| compound | symmetry | case | method | remark | result |
|---|---|---|---|---|---|
| HfTaWMo intermetallic | Pmmm | - | HSE | - | N(E) within ~0.2 eV of EF 1.020 states/eV per atom; mean Fermi speed 5.797 10⁵ m/s |
| C₆Mn₂P₆Ru | P3̄1m | - | GGA-PBEsol | not the ground state | bulk modulus B0 19 GPa |
| 3R-MoS₂ | R3m | -1.5% uniaxial strain along [11-20] | GFN1-xTB (tight binding) | doubtful: it relaxed to a cell whose proportions differ from the given one's by over 8% | strain-induced change in total energy 1.794 meV per atom; σ_uniaxial (tensile > 0) -2.177 GPa |
| Cl₅Cs₂GeI | I4mm | +1.5% biaxial strain in the (110) plane | BEEF-vdW | - | strain-induced change in total energy 0.490 meV per atom; average of the two in-plane principal stresses (tension taken as positive) 0.195 GPa |
| RuCuGa intermetallic | P4/nmm | - | MS-B86bl | - | volume 13.1 A^3/atom |
| calcium oxide (CaO₂) | Immm | at 10 GPa | vdW-DF-cx | - | volume 11.7 A^3/atom |
| Al₆AsP₅ | P4̄m2 | - | GGA-PBEsol | - | C13 64.24 GPa; C33 123.6 GPa; C44 57.99 GPa; Poisson's ratio (Voigt–Reuss–Hill average) 0.275; HV (empirical estimate) 6.748 GPa; longitudinal sound velocity vl (polycrystalline) 7.444 km/s |
| Pb₂S₂SeSn | I4/mmm | - | GGA-PBEsol | - | calculated band gap 0.00 eV |
| silver copper indium telluride (AgCuIn₂Te₄) | I4̄ | at 4 GPa | GGA-PBEsol | - | volume 29.1 A^3/atom |
| magnesium zinc cadmium selenide (Mg₂ZnCdSe₄) | Cm | +1% biaxial strain in the (010) plane | GGA-PBEsol | - | static dielectric constant ε0 8.9 |
| Bi₃Ga₂In₃P₂ | C2 | - | r²SCAN | - | lowest zone-center optical phonon frequency (negative if imaginary) 44.35 cm^-1 |
| Ba4SnSiO8 | Pm | - | r²SCAN+rVV10 | - | formation energy from the elements -2.83 eV atom⁻¹ |